Within HSE06, a Mg-for-Zr substitution next to an O vacancy defect in monoclinic O2Zr (space group P2_1/c) (charge -1, spin 1/2, on the O site with 3 Zr at a mean 2.09 Å, about C1 symmetry, nucleus: O with 2 Zr at 2.00 to 2.03 Å and 1 Mg at 2.13 Å, 3.62 Å from the atom with the most spin) is found to have an oxygen-17 hyperfine interaction tensor eigenvalue closest to zero of -8.96 MHz, a ¹⁷O principal hyperfine coupling constant (middle by magnitude) of -8.99 MHz, a largest-magnitude principal value of the ¹⁷O hyperfine tensor of -14.4 MHz and a core correction A_1c to the ¹⁷O Fermi-contact hyperfine coupling of 1.24 MHz. Ca on Al's site in alpha-Al2O3 (space group R-3c) (charge 0, spin 1/2, about C1 symmetry, nucleus: O with 4 Al at 1.87 to 2.15 Å and 1 O at 2.12 Å, 2.12 Å from the atom with the most spin) was studied in HSE06, where its oxygen-17 hyperfine interaction tensor eigenvalue closest to zero equals 14.6 MHz, its ¹⁷O principal hyperfine coupling constant (middle by magnitude) equals 14.9 MHz, its largest-magnitude principal value of the ¹⁷O hyperfine tensor equals -212 MHz and its core correction A_1c to the ¹⁷O Fermi-contact hyperfine coupling equals 63.4 MHz.